Simulation summary

An O atom (bonded to 1 Ga and 3 Zn at 1.86 to 2.03 Å) in amorphous InGaZnO4 (defect-free, quenched sample 7) was studied in DFT (r2SCAN) (remark: such values missed their lab check; a learned potential made the glass), where its ¹⁷O quadrupolar coupling constant C_Q equals -2.74 MHz and its asymmetry parameter of the nuclear quadrupole interaction equals 0.81.